Computed values

Within r2SCANh, Ru₂Nb₃O₁₀ (P4₂/mnm) is found to have a formation energy of -2.33 eV per atom.
Within r²SCAN, Cs₃Nb₈O₁₂ (I4/mmm) is found to have a volume of 15.8 Å³ per atom.
RbLiO (Pnma) was studied in r²SCAN, where its magnetization M equals 0.00 Bohr magnetons per atom.
Mg₂₄PN₁₅ (C2) was studied in r2SCANh, where its magnetization M equals 0.00 Bohr magnetons per atom.